Calculations on a rearranged form of bare C54-TiSi₂(001), after adsorbing 3.8 I per nm² (A = 1.57 nm² per surface cell) with r2SCAN+rVV10 (remark: a rebuilt layer, which a real surface needn't reach; r2SCAN+rVV10's magnetism here may be an artefact) yield a back-bond scission count per cell of 15.
Calculations on initially bare Si(111), with adatoms and rest atoms (2×2), after adsorbing 2.0 HBr per nm² (1.53 nm² cell) with r2SCAN+rVV10 (remark: a rebuilt layer, which a real surface needn't reach) yield a back-bond scission count per cell of 6.
Calculations on a rearranged form of bare β-Si3N4(0001), after adsorbing 2.7 H per nm² (1.50 nm² cell) with r2SCAN+rVV10 yield a back-bond scission count per cell of 0.
Calculations on GaN (101̄0) surface, bare before adsorption, with 4.1 × 10¹⁴ H atoms/cm² adsorbed (A = 0.99 nm² per surface cell) with r2SCAN+rVV10 yield a back-bond scission count per cell of 0.